According to MACE-MPA-0 (machine-learned potential), tetragonal Al4NPAs2 (P-4m2) (remark: doubtful: it relaxed to a cell whose proportions differ from the given one's by over 8%) has a formation enthalpy of -0.6 eV atom⁻¹.
According to DFT (LDA), trigonal Ag4Cu5Al3 (P3m1) (remark: doubtful: it includes the strain energy of another functional's geometry) has a formation enthalpy of -0.1 eV atom⁻¹.
According to DFT (r2SCAN), FeNi5 (P4/mmm) (remark: doubtful: it includes the strain energy of another functional's geometry) has a formation enthalpy of 0.0 eV atom⁻¹.
According to WC, tetragonal Au3Cu4Si (P4/mmm) (remark: doubtful: it includes the strain energy of another functional's geometry) has a formation enthalpy of 0.0 eV atom⁻¹.
At the DFT (PBEsol) level, orthorhombic CaPdSn2 (Cmcm) shows a formation enthalpy of -0.7 eV atom⁻¹.
According to r2SCAN+D3(BJ)-ATM, orthorhombic Zr2I5Cl (Amm2) has a formation enthalpy of -1.5 eV atom⁻¹.
At the PET-OMAD-S (machine-learned potential) level, Zr4TaN4 (I4/m) shows a formation enthalpy of -1.7 eV atom⁻¹.
According to DFT (PBEsol), rhombohedral MgHg2ZnSe4 (R3m) has a formation enthalpy of -0.5 eV atom⁻¹.
According to DFT (LDA), trigonal CaBi2O6 (P-31m) (remark: doubtful: it includes the strain energy of another functional's geometry) has a formation enthalpy of -1.7 eV atom⁻¹.
At the DFT (LDA) level, cubic LiAu2F4 (Fd-3m) shows a formation enthalpy of -1.3 eV atom⁻¹.
According to DFT (r2SCAN), hexagonal ZrScC4 (P6/mmm) has a formation enthalpy of 0.6 eV atom⁻¹.
At the DFT (r2SCAN) level, cubic BaSrAgBi (F-43m) shows a formation enthalpy of -0.8 eV atom⁻¹.
At the SOGGA level, Sn3Se2Te (Cmc21) (remark: doubtful: it includes the strain energy of another functional's geometry) shows a formation enthalpy of -0.2 eV atom⁻¹.
At the LAK level, SrLa2TiO6 (R-3) shows a formation enthalpy of -3.6 eV atom⁻¹.
At the hybrid DFT (HSE06) level, trigonal Al4NAsSb2 (P3m1) (remark: doubtful: it includes the strain energy of another functional's geometry) shows a formation enthalpy of -0.2 eV atom⁻¹.
At the hybrid DFT (HSE06) level, Rb3CoH6 (Fm-3m) shows a formation enthalpy of -0.2 eV atom⁻¹.